First-principles data

InAlPAs (space group P3m1, no. 156), neutral aluminum-on-indium antisite defect (Al_In), 36-atom host supercell, chemical potentials taken from the elemental phases / PET-OMat-S (machine-learned potential) / E_form -0.78 eV
MgCuSn (space group F-43m), (110) surface, 6.5 Å film / rev-vdW-DF2 (remark: doubtful) / DOS within ~0.2 eV of E_F 0.415 states/eV per atom
Rb2Sn4Cl5Br5 (space group Cm) / PBE / density ρ 3.786 g/cc / average nearest-neighbor distance ⟨d_NN⟩ 2.820 Å / cell parameter a 11.91 Å / cell parameter along the b axis 15.12 Å / c 8.419 Å / lattice angle β of the conventional cell 135.0 °
Hf2ZrS6 (space group C2/m), sheet, 1 layer / PBE / E_vac − E_VBM 6.48 eV
cadmium(II) sulfide (space group P6₃mc, no. 186) / TPSS (remark: doubtful: it includes the strain energy of another functional's geometry) / E_f -0.61 eV/atom; vs lab value: CdS (greenockite, P63mc): formation enthalpy = -161.9 kJ/mol, or -0.839 eV/atom (298.15 K)
Hg2ZnCdTe4 (space group I-42m) / PBE / bulk modulus K 36 GPa
Ba₃SrSn₄O₁₂ (space group Im-3m, no. 229) / PBEsol / E_f -2.31 eV/atom
ordered CuS₀.₅Te₀.₅ (space group P4mm, no. 99), two-dimensional (2D) nanosheet, 3 ML / PBE+D3(BJ) / average nearest-neighbor distance ⟨d_NN⟩ 2.373 Å / vertical distance between the top and bottom atoms 14.18 Å / mean interlayer distance 5.460 Å
manganese monoarsenide (space group Pnma, no. 62), (001) slab, film thickness 11.9 Å / PBEsol / E_vac − E_F 4.75 eV
Tl₃VSe₂S₂ (space group Fmm2, no. 42) / r2SCAN0 / theoretical VBM–CBM gap 2.84 eV
Ti2VC3 (space group Immm) / PBE / DOS within ~0.2 eV of E_F 0.331 states/eV per atom
NaFeO2 (space group C2/m), Co substituting for Fe, 1 in 8 / r2SCAN (remark: doubtful: the run may have ended in a false, metastable or unconverged electronic or spin state) / total spin magnetic moment of the cell 1 μB